Simulation summary

At the GGA-PBEsol level, Sn-doped rutile TiO$_{2}$ (1 Sn replacing Ti in 8 formula units) ((110) film at +2% biaxial strain, space group Cm, the ideal rutile cell's axes a ≤ b) (remark: the same calculation in PBEsol on the r2SCAN+rVV10 structure missed its lab check) shows an ε$_{∞}$,aa of 6.36, a bb component of the electronic dielectric tensor of 6.36 and a high-frequency dielectric constant along c of 7.65.
According to HSE, a near-interface O vacancy in SiO$_{2}$/Si$_{3}$N$_{4}$ (2-coordinated site (all Si) in amorphous SiO$_{2}$, 1.5 Å away from interface 1) (remark: one site in one model; one charge is only metastable; includes a wider rearrangement of the stack; the carrier is trapped on other atoms nearby; this method missed its lab check; includes rebonding) has a total mass-weighted displacement, +1/0 of 17.0 amu^½ Å.